Relaxed structures from a DFT study of a vacancy of B in BN (P63/mmc)

They can include metastable forms and reference structures, such as a clean host or a free molecule. Learned potentials proposed many of the starting structures, and made any amorphous part.

A periodic cell (B83N84, charge -3), relaxed in HSE06:
167
Lattice="-8.764 6.5056 -6.661 -8.764 6.5056 6.661 8.764 6.5056 -6.661" pbc="T T T"
N -2.627 11.502 -10.866
B -2.521 11.56 -9.233
N -1.25 12.293 -8.758
N -2.517 10.092 -8.721
N -3.789 12.292 -8.714
B -3.755 9.392 -8.561
B -1.286 9.398 -8.552
B -5.009 11.563 -8.554
B -0.034 11.574 -8.585
B -1.266 13.705 -8.58
N -5.022 10.107 -8.538
N -0.021 10.117 -8.527
B -3.779 13.707 -8.535
N -2.521 14.444 -8.515
B -6.27 9.378 -8.416
B 1.22 9.398 -8.423
N 2.479 10.115 -8.375
N -6.277 12.271 -8.403
B -6.281 13.716 -8.358
N -5.029 14.441 -8.364
B 3.731 9.388 -8.317
B -5.039 15.887 -8.294
N -6.283 16.608 -8.182
N 6.212 7.948 -8
N -8.553 17.959 -5.845
B -7.474 5.762 -5.396
B -8.767 8.005 -5.4
N -7.501 7.241 -5.303
B 6.328 7.996 -5.263
B -8.698 16.67 -5.257
B -6.26 7.957 -5.113
N -6.217 5.083 -5.012
N -3.718 5.079 -4.957
N -1.217 5.078 -4.992
N 1.284 5.078 -5.044
N 3.784 5.081 -5.026
B -4.98 5.802 -4.989
B -2.47 5.801 -4.98
B 0.037 5.801 -5.013
B 2.547 5.8 -5.042
N -4.985 7.249 -5.033
N -2.472 7.247 -4.995
N 0.038 7.247 -5.004
N 2.551 7.248 -5.003
N 5.083 7.232 -5.004
B -3.733 7.969 -5.013
B -1.217 7.97 -4.997
B 1.299 7.968 -4.996
B 3.828 7.955 -4.998
N -8.726 9.433 -5.021
N -6.234 9.413 -5.034
N -3.725 9.414 -5.015
N -1.217 9.413 -4.996
N 1.291 9.414 -4.989
N 3.801 9.413 -4.989
B -7.485 10.146 -4.994
B -4.982 10.133 -5.01
B -2.471 10.137 -4.997
B 0.037 10.137 -4.987
B 2.549 10.133 -4.986
B -9.979 10.155 -4.989
N -9.98 11.608 -4.955
N -7.478 11.598 -4.958
N -4.974 11.581 -4.982
N -2.469 11.58 -4.982
N 0.035 11.58 -4.992
B -8.731 12.331 -4.964
B -6.224 12.312 -4.96
B -3.72 12.302 -4.973
B -1.217 12.302 -4.978
N -3.718 13.749 -4.959
N -1.217 13.748 -4.985
N -8.731 13.777 -4.973
B -9.981 14.528 -4.988
B -2.467 14.47 -4.964
N -7.463 15.92 -4.957
N -9.98 15.976 -5.001
B -6.22 16.649 -4.978
N -6.219 13.755 -4.935
B -7.472 14.49 -4.937
B -4.968 14.476 -4.941
N -4.964 15.92 -4.939
B 5.06 5.776 -4.756
B -11.254 16.684 -4.755
N -7.529 5.779 -1.784
B -7.529 7.221 -1.77
N -8.778 7.943 -1.78
N -12.536 14.445 -1.754
N 1.237 3.591 -1.694
B -3.775 5.042 -1.663
B 1.239 5.033 -1.695
B -6.285 5.055 -1.733
N -5.026 5.774 -1.697
N -0.017 5.757 -1.652
B -5.02 7.221 -1.697
B -2.516 7.211 -1.652
N -6.273 7.945 -1.718
N -3.769 7.938 -1.668
B -11.29 9.373 -1.748
B -8.781 9.382 -1.729
B -6.268 9.392 -1.691
N -12.541 10.103 -1.674
N -10.034 10.106 -1.712
N -7.527 10.111 -1.691
N -5.02 10.112 -1.653
B -12.547 11.55 -1.672
B -10.037 11.551 -1.69
B -7.527 11.558 -1.674
N -13.792 12.274 -1.652
N -11.288 12.274 -1.687
N -8.784 12.279 -1.677
N -6.279 12.282 -1.655
B -13.794 13.722 -1.701
B -11.289 13.725 -1.728
B -8.789 13.729 -1.703
B -6.281 13.73 -1.666
N -15.041 14.441 -1.699
N -10.037 14.448 -1.739
N -7.537 14.452 -1.704
N -3.781 3.602 -1.633
B -1.268 5.026 -1.613
N -2.521 5.762 -1.649
B -0.018 7.205 -1.635
N -1.269 7.927 -1.626
N 1.231 7.929 -1.632
B -3.755 9.394 -1.624
B -5.009 11.565 -1.616
N -5.036 14.451 -1.636
B -0.013 2.842 -1.53
B -2.53 2.855 -1.498
N -1.272 3.591 -1.53
B -1.258 9.386 -1.498
B 1.212 9.384 -1.493
N -2.518 10.103 -1.539
B -15.068 11.564 -1.513
N -3.777 12.282 -1.534
B -3.768 13.73 -1.5
N -0.006 1.433 -1.362
B -2.484 11.574 -1.411
N -0.023 10.075 -1.332
N -1.301 12.258 -1.156
B -0.026 11.537 -0.808
B -1.287 13.722 -0.811
N -1.247 0.97 0.811
N -4.977 7.251 1.626
B -6.23 7.97 1.631
B -3.723 7.987 1.629
N -6.233 9.414 1.612
N -3.729 9.419 1.637
B -7.48 10.138 1.628
B -4.976 10.142 1.639
N -2.469 2.935 1.694
B -3.712 3.643 1.71
N -6.223 5.076 1.673
N -3.72 5.096 1.704
B -7.478 5.797 1.671
B -4.973 5.808 1.67
B -2.466 5.826 1.698
N -7.48 7.243 1.652
N -2.466 7.272 1.676
B -8.732 7.965 1.667
N -11.23 9.413 1.698
N -8.732 9.412 1.653
B -12.482 10.138 1.711
B -9.981 10.135 1.676
B -7.543 7.204 5.179
N -7.521 5.775 5.305

A periodic cell (B83N84, net moment 1 μB), relaxed in HSE06:
167
Lattice="-8.764 6.5056 -6.661 -8.764 6.5056 6.661 8.764 6.5056 -6.661" pbc="T T T"
N -0.002 11.56 -11.646
B -1.253 12.282 -11.642
N -1.254 13.729 -11.647
B -1.3 9.348 -8.327
B -6.275 9.366 -8.327
B -3.783 9.357 -8.327
B 1.27 9.367 -8.326
B 3.761 9.37 -8.326
N -0.024 9.924 -8.326
N -5.026 10.089 -8.327
N -2.535 10.076 -8.326
N 2.51 10.091 -8.326
B -5.023 11.534 -8.327
B -2.528 11.509 -8.326
N -6.269 12.261 -8.327
N -3.773 12.261 -8.326
N -1.379 12.33 -8.326
B -6.267 13.706 -8.327
B -3.765 13.707 -8.327
B -1.24 13.735 -8.326
N -5.016 14.429 -8.327
N -2.515 14.437 -8.326
B -5.017 15.873 -8.327
N -6.268 16.596 -8.327
N -6.262 5.054 -4.987
N -3.758 5.054 -4.994
N -1.254 5.055 -4.998
N 1.25 5.055 -4.998
N 3.754 5.054 -4.994
N 6.258 5.054 -4.987
B -7.515 5.777 -4.981
B -5.011 5.777 -4.991
B -2.506 5.778 -4.997
B -0.002 5.778 -4.998
B 2.502 5.778 -4.997
B 5.007 5.777 -4.991
N -7.514 7.223 -4.987
N -5.01 7.223 -4.993
N -2.506 7.223 -4.998
N -0.002 7.223 -5.001
N 2.502 7.223 -4.998
N 5.006 7.223 -4.993
B -8.766 7.946 -4.989
B -6.263 7.946 -4.991
B -3.758 7.946 -4.997
B -1.254 7.947 -5.001
B 1.25 7.947 -5.002
B 3.754 7.946 -4.997
B 6.259 7.946 -4.991
N -8.766 9.392 -4.992
N -6.262 9.392 -4.994
N -3.758 9.391 -4.999
N -1.254 9.392 -5.005
N 1.25 9.392 -5.006
N 3.754 9.391 -4.999
B -10.018 10.115 -4.994
B -7.514 10.115 -4.994
B -5.01 10.115 -4.997
B -2.506 10.115 -5.003
B -0.002 10.116 -5.012
B 2.502 10.115 -5.004
N -10.018 11.56 -4.995
N -7.514 11.56 -4.995
N -5.01 11.56 -4.998
N -2.506 11.56 -5.005
N -0.002 11.56 -5.008
B -8.766 12.284 -4.994
B -6.262 12.283 -4.996
B -3.757 12.283 -5.001
B -1.253 12.282 -5.012
N -8.766 13.729 -4.992
N -6.262 13.729 -4.994
N -3.758 13.728 -5
N -1.254 13.729 -5.006
B -10.018 14.453 -4.991
B -7.514 14.453 -4.991
B -5.01 14.452 -4.996
B -2.505 14.451 -5.001
N -10.018 15.897 -4.987
N -7.514 15.897 -4.987
N -5.01 15.897 -4.993
B -8.766 16.622 -4.981
B -6.262 16.62 -4.989
B -2.505 2.866 -1.665
B -0.007 2.864 -1.666
N -3.755 3.59 -1.665
N -1.256 3.59 -1.666
N 1.242 3.587 -1.666
B -6.242 5.02 -1.666
B -3.749 5.036 -1.666
B -1.254 5.035 -1.666
B 1.244 5.032 -1.666
N -4.994 5.767 -1.666
N -2.502 5.761 -1.666
N -0.004 5.758 -1.666
N -7.373 5.86 -1.667
B -5.001 7.213 -1.666
B -2.503 7.206 -1.666
B -0.004 7.203 -1.666
B -7.514 7.252 -1.666
N -3.751 7.933 -1.666
N -1.253 7.928 -1.666
N 1.247 7.925 -1.666
N -8.766 7.952 -1.665
N -6.245 7.952 -1.666
B -11.276 9.376 -1.665
B -8.768 9.392 -1.665
B -6.255 9.392 -1.666
B -3.754 9.378 -1.666
B -1.254 9.373 -1.666
B 1.246 9.369 -1.666
N -12.531 10.09 -1.665
N -10.024 10.1 -1.665
N -7.513 10.106 -1.665
N -5.003 10.105 -1.666
N -2.504 10.098 -1.666
N -0.004 10.094 -1.666
B -15.034 11.535 -1.666
B -12.533 11.533 -1.666
B -10.026 11.541 -1.665
B -7.515 11.547 -1.665
B -5.006 11.547 -1.665
B -2.505 11.543 -1.666
B -0.006 11.539 -1.666
N -13.784 12.257 -1.666
N -11.282 12.254 -1.666
N -8.771 12.26 -1.665
N -6.261 12.265 -1.665
N -3.756 12.267 -1.665
N -1.256 12.264 -1.665
B -13.788 13.7 -1.666
B -11.29 13.694 -1.666
B -8.773 13.701 -1.665
B -6.259 13.707 -1.665
B -3.756 13.711 -1.665
B -1.257 13.708 -1.665
N -15.036 14.427 -1.666
N -12.539 14.421 -1.666
N -10.037 14.405 -1.666
N -7.516 14.419 -1.665
N -5.008 14.432 -1.665
N -2.507 14.433 -1.665
B -7.515 5.777 1.649
N -2.506 2.886 1.667
B -3.758 3.609 1.664
N -6.262 5.054 1.656
N -3.758 5.054 1.663
B -5.011 5.777 1.66
B -2.506 5.778 1.665
N -7.514 7.223 1.656
N -5.01 7.223 1.661
N -2.506 7.223 1.666
B -8.766 7.946 1.657
B -6.263 7.946 1.66
B -3.758 7.946 1.665
N -11.27 9.392 1.662
N -8.766 9.392 1.661
N -6.262 9.392 1.663
N -3.758 9.391 1.667
B -12.522 10.115 1.666
B -10.018 10.115 1.662
B -7.514 10.115 1.663
B -5.01 10.115 1.666
B -2.506 10.115 1.672
N -7.52 5.755 4.995
B -7.522 7.199 4.995
N -8.771 7.925 4.995

A periodic cell (B83N84, net moment 1 μB), relaxed in HSE06:
167
Lattice="-8.764 6.5056 -6.661 -8.764 6.5056 6.661 8.764 6.5056 -6.661" pbc="T T T"
N 0.001 11.573 -11.667
B -1.25 12.295 -11.663
N -1.251 13.741 -11.66
B -6.261 9.388 -8.326
B -3.754 9.386 -8.326
B -1.251 9.383 -8.326
B 1.249 9.383 -8.326
B 3.749 9.383 -8.326
N -5.007 10.107 -8.326
N -2.502 10.106 -8.326
N -0.001 10.106 -8.326
N 2.499 10.106 -8.326
B -5.002 11.55 -8.326
B -2.499 11.549 -8.326
B 0 11.55 -8.326
N -6.257 12.268 -8.326
N -3.749 12.27 -8.326
N -1.25 12.273 -8.326
B -6.229 13.723 -8.326
B -3.738 13.712 -8.326
B -1.246 13.717 -8.326
N -4.984 14.434 -8.326
N -2.493 14.441 -8.326
B -4.968 15.867 -8.326
N -6.103 16.686 -8.327
N -6.259 5.067 -5.006
N -3.755 5.067 -5
N -1.251 5.067 -4.994
N 1.253 5.067 -4.991
N 3.757 5.067 -4.994
N 6.261 5.067 -5
B -7.511 5.79 -5.005
B -5.008 5.79 -5.002
B -2.504 5.79 -4.996
B 0.001 5.791 -4.99
B 2.505 5.791 -4.99
B 5.009 5.79 -4.996
N -7.511 7.236 -5.001
N -5.007 7.236 -4.999
N -2.504 7.236 -4.993
N 0.001 7.236 -4.986
N 2.505 7.236 -4.986
N 5.009 7.236 -4.993
B -8.763 7.959 -4.999
B -6.259 7.959 -4.999
B -3.755 7.959 -4.996
B -1.251 7.959 -4.989
B 1.253 7.96 -4.98
B 3.756 7.959 -4.989
B 6.261 7.959 -4.996
N -8.763 9.404 -4.998
N -6.259 9.404 -4.998
N -3.755 9.404 -4.995
N -1.251 9.404 -4.987
N 1.253 9.404 -4.984
N 3.757 9.404 -4.988
B -10.015 10.127 -4.997
B -7.511 10.128 -4.999
B -5.007 10.127 -4.997
B -2.503 10.127 -4.991
B 0.002 10.127 -4.98
B 2.504 10.127 -4.98
N -10.015 11.573 -4.999
N -7.511 11.573 -5.001
N -5.007 11.573 -4.999
N -2.503 11.573 -4.993
N 0.001 11.573 -4.986
B -8.763 12.297 -5.002
B -6.259 12.297 -5.002
B -3.755 12.296 -4.997
B -1.25 12.295 -4.99
N -8.763 13.741 -5.006
N -6.259 13.741 -5.006
N -3.755 13.741 -4.999
N -1.251 13.741 -4.993
B -10.015 14.465 -5.003
B -7.511 14.466 -5.012
B -5.008 14.465 -5.003
B -2.503 14.464 -4.996
N -10.015 15.91 -5.005
N -7.511 15.91 -5.008
N -5.007 15.91 -5.005
B -8.762 16.632 -5.012
B -6.26 16.632 -5.012
B -2.512 2.88 -1.665
B -0.005 2.883 -1.665
N -3.764 3.6 -1.665
N -1.259 3.601 -1.665
N 1.249 3.603 -1.665
B -6.266 5.044 -1.665
B -3.767 5.043 -1.665
B -1.264 5.044 -1.665
B 1.249 5.048 -1.665
N -7.515 5.768 -1.665
N -5.017 5.767 -1.665
N -2.517 5.764 -1.665
N -0.009 5.763 -1.665
B -7.515 7.213 -1.665
B -5.021 7.212 -1.665
B -2.528 7.206 -1.665
B -0.037 7.218 -1.665
N 1.249 7.801 -1.665
N -8.763 7.937 -1.665
N -6.268 7.937 -1.665
N -3.773 7.935 -1.665
N -1.282 7.928 -1.665
B -11.25 9.381 -1.665
B -8.761 9.383 -1.665
B -6.269 9.383 -1.665
B -3.78 9.381 -1.665
B -1.298 9.362 -1.665
N -12.491 10.111 -1.665
N -10.007 10.109 -1.665
N -7.515 10.108 -1.665
N -5.023 10.109 -1.665
N -2.539 10.111 -1.666
N -0.163 10.181 -1.666
B -15.03 11.58 -1.665
B -12.51 11.557 -1.665
B -10.012 11.554 -1.666
B -7.515 11.553 -1.665
B -5.018 11.554 -1.665
B -2.52 11.557 -1.666
B 0 11.58 -1.666
N -13.76 12.288 -1.665
N -11.262 12.28 -1.666
N -8.764 12.277 -1.665
N -6.266 12.277 -1.665
N -3.769 12.28 -1.666
N -1.271 12.288 -1.666
B -13.769 13.731 -1.665
B -11.265 13.724 -1.666
B -8.765 13.722 -1.665
B -6.266 13.722 -1.665
B -3.765 13.724 -1.665
B -1.261 13.731 -1.665
N -15.025 14.45 -1.665
N -12.517 14.448 -1.665
N -10.015 14.445 -1.666
N -7.515 14.445 -1.665
N -5.015 14.445 -1.665
N -2.513 14.448 -1.665
N -2.503 2.899 1.666
B -3.756 3.621 1.67
N -6.259 5.067 1.675
N -3.755 5.067 1.668
B -7.511 5.79 1.673
B -5.008 5.79 1.67
B -2.504 5.79 1.664
N -7.511 7.236 1.67
N -5.007 7.236 1.668
N -2.504 7.236 1.662
B -8.763 7.959 1.668
B -6.259 7.959 1.668
B -3.755 7.959 1.665
N -11.267 9.404 1.664
N -8.763 9.404 1.667
N -6.259 9.404 1.667
N -3.755 9.404 1.664
B -12.52 10.127 1.66
B -10.015 10.128 1.666
B -7.511 10.128 1.668
B -5.007 10.127 1.666
B -2.503 10.127 1.66
N -7.515 5.783 4.996
B -7.515 7.227 4.996
N -8.769 7.944 4.996

A periodic cell (B83N84, charge -1, net moment 2 μB), relaxed in HSE06:
167
Lattice="-8.764 6.5056 -6.661 -8.764 6.5056 6.661 8.764 6.5056 -6.661" pbc="T T T"
N 0.002 11.567 -11.673
B -1.248 12.289 -11.671
N -1.25 13.736 -11.664
B -6.262 9.375 -8.329
B -3.757 9.376 -8.329
B -1.253 9.378 -8.329
B 1.25 9.379 -8.329
B 3.752 9.378 -8.329
N -5.007 10.097 -8.329
N -2.503 10.1 -8.329
N -0.001 10.102 -8.329
N 2.501 10.102 -8.329
B -5.011 11.545 -8.329
B -2.506 11.546 -8.329
B -0.002 11.547 -8.329
N -6.258 12.259 -8.329
N -3.754 12.265 -8.329
N -1.252 12.269 -8.329
B -6.266 13.728 -8.329
B -3.759 13.715 -8.329
B -1.254 13.716 -8.329
N -4.998 14.43 -8.329
N -2.501 14.437 -8.329
B -5.024 15.878 -8.329
N -6.193 16.644 -8.329
N -6.259 5.062 -5.012
N -3.755 5.061 -5.004
N -1.251 5.062 -4.995
N 1.254 5.062 -4.992
N 3.758 5.062 -4.995
N 6.262 5.061 -5.004
B -7.51 5.783 -5.016
B -5.008 5.783 -5.01
B -2.503 5.785 -4.997
B 0.002 5.787 -4.987
B 2.506 5.787 -4.987
B 5.011 5.785 -4.997
N -7.51 7.23 -5.006
N -5.007 7.23 -5.003
N -2.503 7.23 -4.995
N 0.001 7.23 -4.986
N 2.506 7.23 -4.986
N 5.01 7.23 -4.995
B -8.762 7.953 -5.005
B -6.259 7.953 -5.005
B -3.754 7.953 -4.997
B -1.249 7.954 -4.984
B 1.254 7.956 -4.971
B 3.757 7.954 -4.984
B 6.262 7.953 -4.997
N -8.762 9.399 -5.002
N -6.258 9.399 -5.002
N -3.754 9.398 -4.996
N -1.25 9.398 -4.986
N 1.254 9.398 -4.99
N 3.758 9.398 -4.986
B -10.015 10.122 -5.001
B -7.51 10.123 -5.005
B -5.006 10.122 -5.001
B -2.5 10.121 -4.989
B 0.004 10.12 -4.971
B 2.503 10.12 -4.971
N -10.015 11.567 -5.003
N -7.51 11.568 -5.006
N -5.006 11.567 -5.003
N -2.502 11.567 -4.994
N 0.002 11.567 -4.985
B -8.762 12.292 -5.011
B -6.258 12.292 -5.011
B -3.753 12.29 -5
B -1.248 12.289 -4.988
N -8.763 13.736 -5.012
N -6.258 13.736 -5.012
N -3.754 13.735 -5.003
N -1.25 13.736 -4.995
B -10.013 14.459 -5.014
B -7.51 14.462 -5.027
B -5.007 14.459 -5.014
B -2.502 14.458 -5
N -10.014 15.904 -5.011
N -7.51 15.904 -5.008
N -5.006 15.904 -5.011
B -8.76 16.625 -5.027
B -6.261 16.625 -5.026
B -2.508 2.871 -1.668
B -0.003 2.869 -1.668
N -3.761 3.595 -1.668
N -1.257 3.591 -1.668
N 1.25 3.59 -1.668
B -6.263 5.041 -1.668
B -3.759 5.041 -1.668
B -1.254 5.039 -1.668
B 1.25 5.041 -1.668
N -7.514 5.765 -1.668
N -5.013 5.764 -1.668
N -2.511 5.76 -1.668
N -0.007 5.753 -1.668
B -7.514 7.21 -1.668
B -5.01 7.21 -1.668
B -2.505 7.209 -1.668
B 0.001 7.222 -1.668
N -8.765 7.933 -1.668
N -6.264 7.933 -1.668
N -3.764 7.932 -1.668
N -1.267 7.925 -1.668
N 1.25 7.852 -1.667
B -11.27 9.379 -1.668
B -8.766 9.379 -1.668
B -6.263 9.379 -1.668
B -3.759 9.379 -1.668
B -1.241 9.373 -1.668
N -12.511 10.102 -1.668
N -10.014 10.103 -1.668
N -7.514 10.103 -1.668
N -5.015 10.103 -1.668
N -2.518 10.102 -1.668
N -0.071 10.138 -1.668
B -15.036 11.534 -1.668
B -12.523 11.545 -1.668
B -10.017 11.548 -1.668
B -7.514 11.548 -1.668
B -5.011 11.548 -1.668
B -2.506 11.545 -1.668
B 0.008 11.534 -1.668
N -13.766 12.276 -1.668
N -11.265 12.272 -1.668
N -8.764 12.272 -1.668
N -6.264 12.272 -1.668
N -3.764 12.272 -1.668
N -1.262 12.276 -1.668
B -13.772 13.712 -1.668
B -11.268 13.715 -1.668
B -8.765 13.717 -1.668
B -6.263 13.717 -1.668
B -3.761 13.715 -1.668
B -1.256 13.712 -1.668
N -15.024 14.439 -1.668
N -12.517 14.439 -1.668
N -10.015 14.439 -1.668
N -7.514 14.44 -1.668
N -5.013 14.439 -1.668
N -2.511 14.439 -1.668
N -2.502 2.893 1.665
B -3.756 3.615 1.672
N -6.259 5.062 1.676
N -3.755 5.061 1.667
B -7.51 5.783 1.679
B -5.008 5.783 1.673
B -2.503 5.785 1.661
N -7.51 7.23 1.669
N -5.007 7.23 1.666
N -2.503 7.23 1.658
B -8.762 7.953 1.669
B -6.259 7.953 1.669
B -3.754 7.953 1.661
N -11.266 9.398 1.66
N -8.762 9.399 1.665
N -6.258 9.399 1.665
N -3.754 9.398 1.66
B -12.52 10.121 1.652
B -10.015 10.122 1.664
B -7.51 10.123 1.668
B -5.006 10.122 1.664
B -2.5 10.121 1.652
N -7.514 5.774 4.993
B -7.514 7.205 4.993
N -8.769 7.933 4.993

A periodic cell (B83N84, charge -2, net moment 1 μB), relaxed in HSE06:
167
Lattice="-8.764 6.5056 -6.661 -8.764 6.5056 6.661 8.764 6.5056 -6.661" pbc="T T T"
N 0.128 11.512 -11.672
N -2.641 11.484 -10.831
B -2.505 11.567 -9.177
N -2.497 10.103 -8.666
N -3.768 12.303 -8.677
N -1.232 12.301 -8.731
B -0.014 11.581 -8.569
B -1.245 13.714 -8.567
B -3.734 9.405 -8.51
B -1.264 9.406 -8.512
N -5 10.122 -8.491
N 0.001 10.123 -8.501
B -4.989 11.577 -8.518
B -3.755 13.719 -8.529
N -2.499 14.455 -8.517
B -6.246 9.399 -8.381
B 1.244 9.405 -8.405
N 2.503 10.122 -8.372
N -6.257 12.288 -8.385
B -6.257 13.731 -8.367
N -5.008 14.456 -8.386
B 3.756 9.396 -8.316
B -5.008 15.897 -8.349
N -6.26 16.624 -8.301
N 6.243 7.957 -8.002
N 7.529 7.405 -5.85
B -8.781 7.999 -5.373
B 6.315 7.954 -5.289
N -7.516 7.268 -5.196
B -7.507 5.828 -5.101
B -6.263 7.971 -5.09
N -8.748 9.427 -5.06
N -6.242 5.079 -5.043
N -3.743 5.071 -5.014
N -1.24 5.066 -5.01
N 1.262 5.061 -5.034
N 3.764 5.058 -4.985
B -4.997 5.799 -5.036
B -2.491 5.792 -5.012
B 0.015 5.786 -5.02
B 2.526 5.78 -5.025
N -5.001 7.245 -5.041
N -2.491 7.237 -5.016
N 0.019 7.232 -5.015
N 2.534 7.227 -5.005
N 5.072 7.203 -5.011
B 1.281 7.949 -5.011
B 3.812 7.93 -5.012
B -3.747 7.963 -5.028
B -1.235 7.957 -5.018
N -6.247 9.418 -5.045
N -3.743 9.408 -5.027
N -1.237 9.402 -5.018
N 1.271 9.395 -5.014
N 3.781 9.386 -5.019
B -10.005 10.137 -5.037
B -7.503 10.14 -5.016
B -4.996 10.134 -5.027
B -2.49 10.129 -5.021
B 0.017 10.121 -5.016
B 2.528 10.11 -5.014
N -10.007 11.585 -4.98
N -7.501 11.588 -4.982
N -4.996 11.579 -5.007
N -2.492 11.572 -5.009
N 0.012 11.565 -5.014
B -8.757 12.309 -4.978
B -6.248 12.304 -4.993
B -3.743 12.299 -5.008
B -1.241 12.292 -5.012
N -6.249 13.748 -4.988
N -3.746 13.744 -5.002
N -1.243 13.737 -5.013
N -8.761 13.754 -4.968
B -7.505 14.471 -4.971
B -4.998 14.47 -4.996
B -2.493 14.463 -5.003
N -7.505 15.909 -4.97
N -5 15.916 -5.002
B -6.258 16.644 -5.005
B -10.021 14.48 -4.928
B -8.786 16.629 -4.92
N -10.039 15.917 -4.828
B 5.04 5.753 -4.731
B -11.307 16.642 -4.651
N -7.508 5.787 -1.772
B -7.509 7.229 -1.758
N -8.757 7.951 -1.773
B -11.265 9.383 -1.759
N 1.26 3.61 -1.672
B -6.263 5.062 -1.725
B -3.753 5.052 -1.663
B 1.261 5.053 -1.682
N -5.004 5.782 -1.695
B -5.002 7.228 -1.691
B -2.499 7.222 -1.65
N -3.75 7.949 -1.665
N 1.252 7.949 -1.663
N -6.252 7.953 -1.708
B -8.759 9.39 -1.726
B -6.251 9.398 -1.679
N -12.518 10.115 -1.701
N -10.012 10.116 -1.719
N -7.506 10.119 -1.685
B -12.52 11.561 -1.679
B -10.013 11.56 -1.689
B -7.505 11.565 -1.666
N -13.77 12.286 -1.654
N -11.265 12.284 -1.682
N -8.761 12.287 -1.672
B -13.769 13.737 -1.68
B -11.265 13.734 -1.703
B -8.765 13.737 -1.687
B -6.256 13.738 -1.653
N -15.017 14.458 -1.671
N -12.515 14.456 -1.717
N -10.014 14.456 -1.71
N -7.512 14.459 -1.692
N -3.755 3.611 -1.637
B -1.247 5.044 -1.612
N -2.5 5.776 -1.647
N 0.004 5.776 -1.648
B 0.003 7.222 -1.65
N -1.249 7.945 -1.637
B -3.745 9.4 -1.629
B -1.249 9.396 -1.596
B 1.248 9.398 -1.631
N -5.001 10.121 -1.637
N -2.498 10.118 -1.583
N 0 10.117 -1.584
B -15.032 11.569 -1.607
B -4.993 11.571 -1.59
N -6.255 12.289 -1.638
N -5.008 14.458 -1.627
B -2.504 2.869 -1.502
B 0.011 2.869 -1.522
N -1.248 3.607 -1.531
N -3.75 12.287 -1.496
B -3.741 13.742 -1.485
N 0.022 1.451 -1.363
B -2.48 11.573 -1.448
B -0.017 11.572 -1.448
N -1.25 12.269 -1.284
B -1.247 13.739 -0.843
N -2.487 2.901 1.625
N -6.247 5.053 1.65
B -7.5 5.779 1.647
N -7.506 7.225 1.642
N -5.006 7.226 1.633
B -6.256 7.95 1.636
B -8.757 7.951 1.649
N -8.759 9.398 1.646
N -6.261 9.394 1.632
B -7.506 10.121 1.635
B -3.733 3.612 1.665
N -3.745 5.063 1.677
B -4.998 5.781 1.654
B -2.497 5.794 1.683
N -2.502 7.236 1.692
B -3.755 7.957 1.66
N -11.26 9.404 1.658
N -3.764 9.391 1.697
B -12.512 10.13 1.655
B -10.008 10.124 1.653
B -5.008 10.12 1.68
N -7.511 5.782 5.145
B -7.518 7.238 5.145
